Computed values

Within RPBE//rev-vdW-DF2, the (112) facet of tetragonal WSi₂, Si-terminated, with adsorbed CN (1.24 nm² surface supercell) (remark: not checked against measurements) is found to have an adlayer energy of formation normalized per adsorbate, 0.8 adsorbates per nm², reference gases CH₄, NH₃ and H₂ of 2.48 eV and an adlayer energy of formation normalized per adsorbate, 3.2 adsorbates per nm², reference gases CH₄, NH₃ and H₂ of 2.70 eV.
an adlayer of atomic H on Si/Ti-terminated Ti5Si3(0001) (1.44 nm² cell) was studied in RPBE//rev-vdW-DF2 (remark: not checked against measurements; lies above a mixture of thinner and denser layers in rev-vdW-DF2; its magnetic state may differ from rev-vdW-DF2's), where its E_f per adsorbate at 8.3 nm⁻² (average, referenced to H₂(g)) equals -0.38 eV and its E_f per adsorbate at 12.5 nm⁻² (average, referenced to H₂(g)) equals -0.26 eV.
atomic F adlayer on Ni/Si-terminated NiSi(111) (1.16 nm² surface supercell) was studied in RPBE//rev-vdW-DF2 (remark: not checked against measurements; the surface itself rearranges; may be far too high, as forms that rebuild the surface were set aside), where its E_f per adsorbate at 13.8 nm⁻² (average, referenced to F₂(g)) equals -3.37 eV.
an adlayer of NH on Si-terminated IrSi(011) (axes b < a < c) (1.57 nm² cell) was studied in rev-vdW-DF2 (remark: not checked against measurements; lies above a mixture of thinner and denser layers in rev-vdW-DF2), where its average formation energy per adsorbed species at 2.5 per square nanometre, relative to NH₃ and H₂ in the gas phase equals 0.42 eV, its average formation energy per adsorbed species at 5.1 per square nanometre, relative to NH₃ and H₂ in the gas phase equals 0.36 eV and its average formation energy per adsorbed species at 7.6 per square nanometre, relative to NH₃ and H₂ in the gas phase equals 0.31 eV.